[DFT (r2SCAN)] NiGa2 in No. 164 (remark: doubtful): mean Fermi velocity = 6.529 10⁵ m/s